a single Pd adatom at an A step (with a square microfacet) of Zn(0001)
functional: DFT-PBEsol
remark: the same calculation in r2SCAN+rVV10 missed its lab check on barriers; the adatom is metastable, as it's lower once it enters or rearranges the surface
diffusion barrier for hopping along the lower step edge: 0.214 eV

the aqueous cleavage of the Si-N bond of Si(OH)3-N(SiH3)2 (a cluster model of silicon nitride) by two HF, 3 further explicit waters, etchant at 1 mol/L, its parts already together, associative path
functional: PBE0-D3(BJ)/SMD//B3LYP-D4
remark: this method missed its lab check
Gibbs free energy change from the separated reactants to the product complex at 25 °C: -14.8 kJ mol⁻¹

CuAu-I ordered In0.5Ga0.5As (P-4m2), Zn-for-Ga substitution neighboring a Si-for-In substitution, In and Ga in alternate (001) planes (the real alloy is mostly random), charge 0, atom: As with 1 Si at 2.39 Å, 1 Ga at 2.52 Å, 1 Zn at 2.54 Å and 1 In at 2.65 Å, 2.4 Å from the defect
functional: PBEsol ΔSCF on r2SCAN geometries
remark: such values missed their lab check; one k-point can split like atoms by about 0.3 eV
binding-energy shift of the As 3d photoemission peak from its position in the defect-free material: 0.16 eV

vapor-phase conversion of TaH2Cl3 and BH3 into TaH3Cl2 and BH2Cl by exchange of ligands
functional: ωB97X-D3(BJ)
new Ta–H bond length in the first product: 1.73 Å
MBO(Ta–H) for the new bond in the first product: 0.95
net atomic charge of Ta in the first product by Hirshfeld partitioning: 0.52 e

SiC (F-43m), in biaxial tension in (110), equal strains in the plane, free along its normal
functional: DFT (r2SCAN)
through-thickness strain at 12% equibiaxial strain: -1.5 %
through-thickness strain at 14% equibiaxial strain: -1.5 %
through-thickness strain at 16% equibiaxial strain: -1.5 %
through-thickness strain at 18% equibiaxial strain: -1.5 %
through-thickness strain at 20% equibiaxial strain: -1.5 %
through-thickness strain at 22% equibiaxial strain: -1.4 %

Si(100)(2×1)-Cl, one Cl atop each dimer atom, etch step (*O)2(*SiCl)SiCl + Cl(g) → (*O)(*SiCl)SiCl2 + *O• (Cl• breaking the Si-O back bond, from the Si side; O inserted in two of its back bonds), 1.18 nm² surface cell
functional: rev-vdW-DF2//r2SCAN+rVV10
remark: r2SCAN+rVV10 missed its lab check on barriers; a lower path may exist; any barrier to the etchant's arrival is left out; its electronic state is in doubt; other bonds change too; semilocal DFT tends to lower or remove radicals' barriers; the saddle covers only a later part of the step; the saddle covers only part of the step
E_b,rev: 1.04 eV

monoclinic HfO2, Zr-for-Hf substitution neighboring a C-for-O substitution, charge +1, spin 1/2, on the O site with 3 Hf at a mean 2.08 Å, about C1 symmetry, nucleus: Hf with 7 O at 2.04 to 2.24 Å, 3.14 Å from the atom with the most spin
functional: hybrid DFT (HSE06)
remark: the isotropic part lacks core polarization
isotropic component of the ¹⁷⁷Hf hyperfine tensor: 27.5 MHz
¹⁷⁷Hf anisotropic hyperfine parameter b (A∥ = a + 2b): 1.86 MHz

amorphous In-Zn oxide (In:Zn = 1:5), O atom (neighbours Zn at 1.97 Å (which has 3 O), Zn at 1.97 Å (4 O), In at 2.21 Å (6 O), Zn at 2.23 Å (5 O); 3.24 Å from the defect) at an O vacancy with one H 2.1 Å away (charge 0; as H on metal; the missing O was bonded to 4 Zn; the metals nearest to the vacant site are Zn at 1.9 Å, Zn at 2.0 Å, Zn at 2.1 Å, Zn at 2.4 Å and Zn at 2.7 Å)
functional: DFT (r2SCAN)
remark: a learned potential made the glass; it may ionize in a larger cell; this form is never the stable one in HSE06
s contribution to the local spin moment in the PAW sphere: 0.004 electrons
n_p↑ − n_p↓ within the atomic PAW sphere: 0.029 electrons

Mo(110) (clean), band of the bend of CH bonded to two C and Ru (the 2nd highest in wavenumber of 6 such; one mode per cell) at the reacting site after the step RuCp2 → Ru(C5H5)* + C5H5*, cell area 1.1 nm²
functional: DFT-PBEsol
remark: not checked against measurements; the product may have lower forms
I_IR per cell (E ⊥ surface): 0.0 km/mol

near-interface Si vacancy at nitrided SiO2 on the polar faces of 4H-SiC, 3.2 Å inside 4H-SiC at interface 1 with nitrided SiO2 (Si face, (0001))
functional: HISS
remark: one site in one model; the same calculation in HSE06 missed its lab check
-2/-3 trap level above the valence band edge of 4H-SiC: 3.15 eV

zinc-blende Si0.5Ge0.5, H interstitial neighboring a C-for-Si substitution, an ordered alloy, charge 0, C3v symmetry, local vibrational mode: the 4th highest of 4
functional: DFT (r2SCAN)
mode kinetic energy fraction on the defect C: 0.79
mode kinetic energy fraction on the defect H: 0.06
squared amplitude of the normalized mass-weighted eigenvector on a Ge atom 2.06 Å from the defect C, largest of 3 such values: 0.02
fraction of the mode's kinetic energy on a Ge atom 2.06 Å from the defect's C atom (2nd largest fraction among 3 such atoms): 0.02
fraction of the mode's kinetic energy on a Ge atom 2.06 Å from the defect's C atom (3rd largest fraction among 3 such atoms): 0.02
vibration angle of the defect's C atom from a ⟨111⟩ direction: 0 deg

amorphous In-Ga-Zn-O (In:Ga:Zn = 5:1:6), O atom (bonded to 1 In, 1 Ga and 2 Zn; 3.76 Å from the defect) at interstitial H (charge -1; as a hydroxyl; nearest metals Zn at 2.3 Å, In at 2.5 Å, Ga at 2.8 Å, In at 3.0 Å and Zn at 3.2 Å)
functional: HSE06 on r2SCAN geometries
remark: such values missed their lab check; a learned potential made the glass; it may ionize in a larger cell; metals trap two of the electrons, and in HSE06 such forms are almost never as stable as charge +1; includes a lasting rearrangement of the glass; the sign means little, as η is near 1
¹⁷O C_Q: 2.16 MHz

Ga1 N1, Tc-for-Ga substitution, charge +2, spin 1, about C3v symmetry, nucleus: N with 1 Tc at 1.90 Å and 3 Ga at 2.02 to 2.04 Å, 1.9 Å from the atom with the most spin, mean of 3 alike
functional: r2SCAN on HSE06 geometries
remark: in a test radical the isotropic part was over 25% off the all-electron value
¹⁴N Fermi contact hyperfine constant: 1.12 MHz
dipolar hyperfine coupling T of ¹⁴N (A∥ = A_iso + 2T): -1.35 MHz

Zr2Al2O7 in the amorphous state, one Ne atom, at one cell's bottleneck, in a ring of 3 Al, 2 Zr and 5 O atoms, centred 1.2 Å from the nearest atom of the undisturbed glass, closest contact Ne to O 2.11 Å
functional: r2SCAN on r2SCAN+rVV10 geometries
remark: not checked against measurements; a learned potential made the glass; bonds of the glass change; counted from a lower form of the glass
permeation activation energy E_P (maximum along the most favorable pathway through the glass, measured from the free gas): 2.98 eV
percolation barrier for diffusion through the glass, measured from the deepest site: 2.58 eV

cassiterite (SnO2), C-for-O substitution, net magnetization 0 μB (q = +6), 1 μB (q = +5)
functional: HISS
remark: it has rearranged away from the named sites; the same atoms are lower as another defect; one charge is never the lowest (negative U); an unsure charge correction; from an extrapolated curve; such values missed their lab check
lattice relaxation energy in charge state +5, starting from the relaxed structure of charge state +6: 0.88 eV
Huang–Rhys factor on the q = +5 potential energy surface, starting from the q = +6 structure: 31

Al(111) (clean), band of the antisymmetric C-H stretch of CH3 bonded to N (4 modes per cell) at the reacting site before the step SiMe3* → SiMe2* + Me* (earlier: SiMe3(NMe2) dissociates at its bond to NMe2), cell area 1.1 nm²
functional: rev-vdW-DF2
remark: such values missed their lab check in r2SCAN+rVV10
harmonic vibrational frequency (intensity-weighted average): 2968 cm-1

cubic C (Fd-3m), substitutional Cl atom, net magnetization 2 μB (q = +1), 3 μB (q = 0)
functional: HISS
remark: the spin is unsure; such barriers missed their lab check, and real ones can be far lower
activation barrier for capture of an electron at charge +1, Marcus model: 1.23 eV
non-radiative hole-capture barrier by Marcus theory, starting from charge state 0: 1.53 eV

HF2⁻-induced splitting of Ti(OH)3-OTi(OH)3 (TiO2 model cluster) at its Ti–O bond under aqueous conditions, 1 M etchant, 3 more waters treated explicitly, bond from the metal to the incoming group forms first
functional: ωB97M-V/C-PCM//B3LYP-D4
remark: this method missed its lab check; includes the metal's uptake of water; the metal may hold too few waters; forms with a further bridge, which can be much lower, were left out
Gibbs free energy change at 25 °C from the separated reactants to transition state 1 (Ti-F bond-forming step): -6.1 kJ mol⁻¹
free energy of the second transition state (formation of the Ti–F bond) relative to the isolated reactants at 25 °C: -17.0 kJ mol⁻¹
free energy of the third transition state (Ti-O bond breaking) with respect to the isolated reactants at 25 °C: -19.1 kJ mol⁻¹

aqueous-phase Si-N cleavage by HF + HCl in SiH(OH)2-NHSiH3 (SiN cluster model), with 3 extra water molecules treated explicitly, 1 mol L⁻¹ preassembled etchant, via an associative pathway
functional: LC-ωPBE-D3(BJ)/SMD//B3LYP-D4
remark: this method missed its lab check
Gibbs free energy of the reactant complex relative to the separated reactants at 25 °C: 7.1 kJ mol⁻¹
relative Gibbs energy of TS1 (Si-F bond forming and H transfer, 25 °C, separated reactants taken as zero): 27.0 kJ mol⁻¹
ΔG_IM relative to the sum of the isolated reactants (adduct intermediate, T = 25 °C): -25.3 kJ mol⁻¹
Gibbs free energy of TS2 (Si–N bond cleavage) relative to the separated reactants at 25 °C: -13.9 kJ mol⁻¹
Gibbs free energy change from the separated reactants to the product complex at 25 °C: -71.4 kJ mol⁻¹

amorphous ternary oxide containing indium and zinc in a mole ratio of 5 to 1, In atom (bonded to 5 O; 3.35 Å from the defect) at interstitial H (charge -1; as H on metal; nearest metals In at 1.8 Å, In at 2.1 Å, In at 2.8 Å, In at 3.1 Å and In at 3.2 Å)
functional: HSE06 on r2SCAN geometries
remark: such values missed their lab check, which had only other elements; a learned potential made the glass; usually not the lowest form at this charge
C_Q(¹¹⁵In): -125 MHz

reaction Si2Cl6* → 2 SiCl3* on Ni-terminated δ-Ni2Si(100) (axes b < a < c) precovered with 1.9 CH2CHCH2 per nm², surface cell area 1.05 nm²
functional: RPBE//rev-vdW-DF2
remark: the barrier may be too high, as the path starts above the reactants' lowest state; the layer rearranges into a higher form than its reference, and a lower one may exist; the clean surface's value is doubtful; it binds differently on the clean surface
TS energy shift, covered minus clean surface, gas-referenced: 2.02 eV

single Mn atom adsorbed on Cu(100) at a biaxial strain of −3%
functional: r2SCAN+rVV10
shortest adatom–Cu bond length at the global-minimum site: 2.52 Å
vertical adatom height in the most favourable adsorption site, referenced to the clean surface's outermost atom: 1.84 Å
Bader charge at the preferred adsorption site: 0.55 e
magnitude of the adatom's Hirshfeld magnetic moment (spin only) at the lowest-energy site: 4.75 μ_B

the aqueous cleavage of the Si-C bond of SiF3-C(SiH3)3 (a cluster model of SiC or SiCO) by HF, 3 further explicit waters, etchant at 1 mol/L, associative path
functional: PBE0-D3(BJ)/SMD//B3LYP-D4
remark: this method missed its lab check
activation free energy at 25 °C (largest rise from the reactants or any earlier minimum): 133.4 kJ mol⁻¹
log10 of the per-bond transition state theory rate in s⁻¹ at 25 °C in 1 M etchant: -10.6

appearance of BCl2(thf)⁺ from gas-phase BCl3(thf) by electron impact, with neutral Cl and 2 electrons as the other products, thf: tetrahydrofuran
functional: CCSD(T)//ωB97X-D3(BJ)
remark: not checked against measurements
thermochemical onset at 0 K: 9.84 eV

copper substituted on an Si site at the coincidence interface of tetragonal MoSi2(110) with titanium(0001), areal solute density 1/0.71 nm⁻², commensurate 4:9 surface cells, θ = 0.1°, ε(Ti) = 2.8%, 2.5%
functional: DFT (r2SCAN)
remark: not checked against measurements; an idealized interface, with no sites tried inside the Ti; a lower structure may exist; a lower, rearranged form isn't counted; the conductor would break within itself first
free-surface segregation energy (substitutional, bulk MoSi2 reference, solute on the MoSi2 fracture face, negative = binding): -0.87 eV

anatase TiO2 (I41/amd), Y on Ti's site next to Y on Ti's site, charge -1, spin 1/2, about C1 symmetry, nucleus: O with 3 Ti at 1.91 to 1.99 Å, 2.6 Å from the atom with the most spin
functional: r2SCAN on HSE06 geometries
remark: the sign means little, as η is near 1
e²qQ/h for ¹⁷O: 1.07 MHz

amorphous In-Ga-Zn-O (In:Ga:Zn = 3:1:2), Zn atom (bonded to 4 O; 2.83 Å from the defect) at an O vacancy with one H 3.6 Å away (charge -1; as H on metal; the missing O was bonded to 3 In and 1 Ga; the metals nearest to the vacant site are Zn at 1.5 Å, Ga at 1.6 Å, In at 2.5 Å, Zn at 2.8 Å and Zn at 3.5 Å)
functional: DFT (r2SCAN)
remark: not checked against measurements; a learned potential made the glass; it may ionize in a larger cell; metals trap two of the electrons, and in HSE06 such forms are almost never as stable as charge +1; without the cell's charged background, about 0.2 eV higher per unit of positive charge; with the core hole its sign may differ
initial-state zinc 1s core-electron binding energy minus its mean value in the film without defects: 0.27 eV
initial-state Zn 1s core-level binding energy shift relative to the same atom in the defect-free structure: 0.20 eV

AlCl3F/D0_23-ZrAl3(110) (Al-terminated)
functional: rev-vdW-DF2
remark: some starts fell apart, so it may be short-lived
nearest-neighbour distance from adsorbate Al to surface Al: 2.85 Å
shortest Al-Zr distance (adsorbate Al, surface Zr): 2.89 Å
shortest Cl-Al distance (adsorbate Cl, surface Al): 2.34 Å
shortest F-Al distance (adsorbate F, surface Al): 1.86 Å
longest Al-Cl bond length in the adsorbate: 2.46 Å
Al–F bond distance in the adsorbate: 1.91 Å

diamond-cubic Ge (Fd-3m), B on Ge's site next to interstitial Li, at the measured lattice, charge 0
functional: DFT (r2SCAN)
remark: such values missed their lab check; one k-point can split like atoms by about 0.3 eV
Ge 2p core-electron binding energy shift ΔCEBE referenced to defect-free bulk (initial-state model, mean of 3 atoms at a distance of 5.5 Å from the defect centre): 0.12 eV

α-cristobalite SiO2(101) with 4.9 single silanols per nm², reaction O-Al(iBu)2* + H → O-Al(iBu)* + isobutane (ligand's removal by a hydrogen atom; following O-H* + Al(iBu)3 → O-Al(iBu)2* + isobutane; the grafted Al is bonded to one O and one OH of the surface), 1.63 nm² cell
functional: r2SCAN+rVV10
position of the slab's highest filled level on the vacuum scale following the reaction and release of any volatile product: -4.24 eV
slab LUMO energy relative to vacuum after the reaction step (any gaseous product removed): -2.25 eV
post-step minus pre-step surface dipole moment per cell (outward positive, any released gas excluded): 0.05 e Å

gaseous AlMe2(NC4H8), name: dimethyl(pyrrolidino)aluminium
functional: binary-encounter-Bethe (BEB) theory on Hartree-Fock orbitals with an ωB97M-V threshold
remark: not checked against measurements
electron impact energy at maximum σ_ion: 72 eV

cubic Pd (Fm-3m), I interstitial, alternative low-energy site, I coordinated by 7 Pd, 1.79 Å from the nearest ideal Pd position
functional: DFT (r2SCAN)
remark: not checked against measurements; run without spin, though r2SCAN would give the crystal moments; the small cell strains the interstitial, raising its energy
relative energy above the r2SCAN lowest-energy site, where I has 10 Pd nearest neighbors and host Pd atoms are relaxed off their lattice sites, no ZPE: 0.09 eV